{"formula": "KAlS2", "sg": "Cmc21", "xc": "HSEsol", "calculated least direct gap [eV]": 3.40, "density [g/cm³]": 2.20}
{"formula": "tetragonal BaThTa₂O₈", "sg": "I4̄", "xc": "DFT-HSE06", "calculated least direct gap [eV]": 6.11}
{"formula": "monoclinic Bi₄(Te₂O₁₀)(IO₃)₂Cl₂", "sg": "Cc", "xc": "DFT-HSE06", "calculated least direct gap [eV]": 4.34}
{"formula": "corundum-type vanadium(III) oxide", "xc": "r2SCAN+U", "calculated least direct gap [eV]": 0.74, "experiment": "V2O3 (monoclinic, C2/c): optical gap 0.66 eV (low-temperature insulating phase)"}